formula; space group; case; functional; remark; isotropic hfcc a(³¹P) [MHz]; b(³¹P) (A∥ = a + 2b) [MHz]
GaP (gallium(III) phosphide); -; Cd_Ga-Zn_Ga associate, charge -1, spin 1/2, about Cs symmetry, nucleus: P with 3 Ga at 2.33 to 2.35 Å and 1 Cd at 2.51 Å, 4.07 Å from the atom with the most spin; HSE; the isotropic part lacks core polarization; 43.3; 34.6
zinc-blende InP; F-43m; S on P's site next to a vacancy of P, charge +1, spin 1/2, about C1 symmetry, nucleus: P with 4 In at 2.55 to 2.57 Å, 2.57 Å from the atom with the most spin; HSE; "this charge is never the stable one; the isotropic part lacks core polarization"; 115; 17.8